Computed values

[r2SCAN] PbRhLi2 (#216): net magnetic moment μ = 0.00 μB/atom
[r2SCAN+rVV10] TlCNO (#46): minimum optical vibrational frequency = -43 1/cm, highest Γ-point phonon frequency including LO–TO splitting = 2110 1/cm
[HSE06] Li2PbO3 (C2/c): calculated min. direct gap = 2.48 eV
[r2SCAN+rVV10] TlCsF2 (#99): net magnetic moment μ = 0.00 μB/atom